First-principles data

Formula; Space group; Case; Theory; Result
SrGe2Te3; P-3m1; on the lattice of SrSn2Te3; r²SCAN; theoretical band gap 1.30 eV
rock salt HfC; -; uniaxial [110] strain of +0.5%; r²SCAN; volume 12.5 Å³ per atom